## one adsorbed Nb atom on the bare (10-10) surface of AlN
rev-vdW-DF2 results
remark: the same calculation in r2SCAN+rVV10 missed its lab check on metal adatoms; functionals disagree on its spin
adsorption energy from the free atom (negative if bound): -4.178 eV

## individual C atom on the (100) surface of Al
r2SCAN+rVV10 results
remark: not checked against measurements
adsorption energy from the free atom (negative if bound): -7.012 eV

## V adatom on V(110)
GGA-PBEsol results
remark: the same calculation in r2SCAN+rVV10 missed its lab check on metal adatoms; functionals disagree on its spin
adsorption energy from the free atom (negative if bound): -4.989 eV

## a single Pd adatom on bare anatase TiO2(101)
r2SCAN+rVV10 results
remark: this method missed its lab check on metal adatoms
adsorption energy from the free atom (negative if bound): -2.101 eV